First-principles data

Within PET-MAD-S 1.6 (machine-learned potential), Pb2SnMg2S5 (#160) is found to have an elastic constant C44 of 43.33 GPa, a Poisson's ratio (Hill average) of 0.267, a longitudinal speed of sound in a polycrystal of 4.441 km/s, a transverse speed of sound in a polycrystal of 2.504 km/s and an elastic Debye temperature of 293.1 K.
Al3PAs2 (#156) was studied in MACE-MPA-0 (machine-learned potential), where its elastic constant C44 equals 33.06 GPa, its Poisson's ratio (Hill average) equals 0.314, its Vickers hardness (empirical estimate) equals 5.620 GPa, its longitudinal speed of sound in a polycrystal equals 6.518 km/s, its transverse speed of sound in a polycrystal equals 3.394 km/s and its elastic Debye temperature equals 401.0 K.
Within PBEsol, Co3NiFe8 (#221) is found to have an elastic constant C44 of 17.78 GPa and a largest spin moment on one atom of 2.678 μB.
La2FeAlO6 (#123) was studied in SevenNet-0 (machine-learned potential), where its elastic constant C44 equals 90.53 GPa.